r2SCAN meta-GGA gives sodium zinc phosphide (NaZnP) in F-43m, #216 a maximum longitudinal piezoelectric stress coefficient e of 2.03 C/m2, a highest effective piezoelectric coefficient d33 along any direction of 86.5 pC/N, a maximum piezoelectric voltage constant g33 over all directions of 217.0 mV m/N, a max. piezoelectric d_shear over all cuts of 149.8 pC/N, a hydrostatic piezoelectric coefficient dh of 0.0 pC/N and a maximum piezoelectric coupling k² of a plate's thickness-extension mode of 29.6 %.
GGA-PBEsol predicts that cesium indium fluoride (CsInF4) in Amm2, #38 has a maximum longitudinal piezoelectric stress coefficient e of 0.17 C/m2 and a maximum piezoelectric coupling k² of a plate's thickness-extension mode of 0.8 %.
GGA-PBEsol gives Bi1 Br1 Cl5 Li3 in P1, #1 a maximum longitudinal piezoelectric stress coefficient e of 0.65 C/m2, a highest effective piezoelectric coefficient d33 along any direction of 27.7 pC/N, a maximum piezoelectric voltage constant g33 over all directions of 192.2 mV m/N, a max. piezoelectric d_shear over all cuts of 37.6 pC/N, a hydrostatic piezoelectric coefficient dh of 16.4 pC/N and a maximum piezoelectric coupling k² of a plate's thickness-extension mode of 8.7 %.